Computed values

Task: estimate the MEAM (force field) result for a (0001) slab of hexagonal close-packed elemental lithium (15.0-Å-thick slab).
Answer: γ_surf 0.4 J/m^2